First-principles data

α-alumina in R$\bar{3}$c, rhombohedral, interstitial Ni atom, charge +2, 2 unpaired electrons by DFT-PBEsol → minimum principal value of the onsite force-constant tensor Φ$_{ii}$ of the nickel atom 20.5 eV/Å², Ni self-force constant in the principal direction of intermediate stiffness 20.5 eV/Å², largest eigenvalue of the on-site force-constant matrix of Ni 29.3 eV/Å²
zinc blende Ge$_{0.5}$Si$_{0.5}$ in F$\bar{4}$3m, cubic, Ni at the Si position, ordered model, neutral by DFT-r2SCAN (remark: rough, as its electronic state depends on the k-points) → minimum principal value of the onsite force-constant tensor Φ$_{ii}$ of the nickel atom 8.8 eV/Å², Ni self-force constant in the principal direction of intermediate stiffness 8.9 eV/Å², largest eigenvalue of the on-site force-constant matrix of Ni 14.5 eV/Å²